Simulation summary

## beta-TaNO, Co_Ta, site fraction 1/8
GGA-PBEsol results
substitution energy: 7.73 eV

## RhPt₂Ga₂(10-11) (P-3m1), 8.8-Å-thick slab
PET-OMat-S (machine-learned potential) results
surface energy: 1.29 J/m2

## Na₂NiPbO₄ (P2/m), neutral Pb_Ni, 32-atom cell, chemical potentials of the pure elements
r²SCAN results
formation energy: 1.76 eV

## La₃Pt₃Ge (P-1)
EV93 results
density of states within about 0.4 eV of the Fermi level: 0.755 states/eV per atom

## Hf₂NbSnS₈ (P2/m)
rVV10 results
formation energy: -1.21 eV/atom

## Ca₃Pd₂Au(0 1 0) (Cmmm), 7.4-Å-thick slab
PET-OMat-S (machine-learned potential) results
surface energy: 0.68 J/m2

## VIrGa(10-10) (P-62m), 18.6-Å-thick slab
r2SCAN+rVV10 results
work function: 4.70 eV

## NaMg₂AlS₄ (I-42m), neutral Mg_Na, 64-atom cell, chemical potentials of the pure elements
BEEF-vdW results
remark: doubtful: it includes the strain energy of another functional's geometry
formation energy: 1.90 eV